Computed values

Task: estimate the GGA-PBE result for the (100) rutile tungsten(IV) oxide surface in P4_2/mnm, no. 136 (7.5 Å thin film).
Answer: average nearest-neighbor distance 1.948 Å, geometric slab thickness excluding atomic radii 7.599 Å and separation of the closest pair of atoms 1.896 Å

Task: estimate the r²SCAN result for Ti2GeSi3 in P2/c.
Answer: unit-cell parameter a 4.837 Å, lattice constant b 8.327 Å, unit cell dimension c 4.932 Å and cell angle beta (conventional cell) 119.3 deg

Task: estimate the mBJ result for a Hg substitutional on Al (Hg_Al) in AlN3Sc2 in Immm, no. 71 (in-plane biaxial strain of -1.5%, (001) orientation (pseudocubic {110}), 1-in-5 substitution).
Answer: largest on-site spin moment 0.168 Bohr magnetons

Task: estimate the GGA-PBEsol result for SiGe2S6 in C2.
Answer: ρ 3.063 g/cm3, average nearest-neighbor distance 2.182 Å, unit-cell parameter a 9.835 Å, lattice constant b 5.864 Å, unit cell dimension c 6.876 Å and cell angle beta (conventional cell) 91.06 deg

Q: What does GGA-PBEsol give for ordered Mg0.25Cd0.25Zn0.5O in Pm, no. 6?
A: The calculated band-gap energy is 0.66 eV.

Q: What does HSE06@PBE give for the (11-20) Al2As3In surface in P3m1, no. 156 (4.1 Å thin film)?
A: The calculated min. direct gap is 2.600 eV.

Task: estimate the GGA-PBEsol result for a neutral Se vacancy in wurtzite MgSe in P63mc (36-atom cell, Mg-rich).
Answer: E_form 1.47 eV

Task: estimate the GGA-PBEsol result for a Cd substitutional on Al (Cd_Al) (site 1 of 2) in ordered Sc0.5Al0.5N in P-3m1, no. 164 (1/12 substitution).
Answer: unit-cell parameter a 3.044 Å, unit cell dimension c 14.87 Å, average nearest-neighbor distance at the 6-coordinate dopant site 2.242 Å and change in cell volume per atom 2.078 %

Q: What does GGA-PBEsol give for a neutral Zn vacancy defect (v_Zn) in ordered Mg0.75Zn0.25Se in R-3m, no. 166 (32-atom simulation cell, with respect to the elemental phases)?
A: The E_form is 2.39 eV.

Task: estimate the GGA-PBEsol result for the (010) C3Ge5 surface in Cm, no. 8 (5.0 Å thin film).
Answer: electron affinity (EA) 4.15 eV

Q: What does GGA-PBE give for CuPt-ordered GaP0.5As0.5 in R3m, no. 160?
A: The unit-cell parameter a is 3.977 Å, the unit cell dimension c is 19.76 Å, the ρ is 4.516 g/cm3, the average nearest-neighbor distance is 2.407 Å and the separation of the closest pair of atoms is 2.358 Å.

Q: What does r2SCAN+D3(BJ) give for an In substitutional on Sn (In_Sn) in tin tetrafluoride (SnF4) in I4/mmm, no. 139 (1/5 substitution)?
A: The total spin magnetic moment of the cell is 1 Bohr magnetons and the largest on-site spin moment is 0.289 Bohr magnetons.

Task: estimate the GGA-PBEsol result for InAl3C3 in P-6m2.
Answer: unit-cell parameter a 3.404 Å and unit cell dimension c 9.432 Å

Q: What does PET-OMAD-S+D3(BJ) (machine-learned potential) give for LiGaSe2 in R3m?
A: The stiffness matrix element C44 is 10.70 GPa, the VRH Poisson's ratio is 0.334, the longitudinal acoustic velocity (polycrystalline average) is 3.656 km s⁻¹, the isotropic aggregate VS is 1.824 km s⁻¹ and the θD from elastic constants is 218.0 K.

Q: What does HSE06@PBE give for ordered Mg1.5Zn0.5SnO4 in R-3m, no. 166?
A: The calculated largest gap near EF is 3.136 eV and the calculated occupied-unoccupied gap is 3.136 eV.

Task: estimate the revPBE result for HfO12Si3Zr2 in P2, no. 3.
Answer: conduction-band effective mass 1.58 m₀